First-principles data

Task: estimate the r2SCAN+U ΔSCF, scaled to measurement result for tetragonal Ca2AlO3Cl in P4/nmm.
Answer: estimated E_abs (Eu²⁺, lowest 4f→5d) 2.55 eV

Q: What does r2SCAN+U ΔSCF, scaled to measurement give for monoclinic Ba2Sr(BO3)2 in C2/m?
A: The estimated E_abs (Eu²⁺, lowest 4f→5d) is 2.19 eV.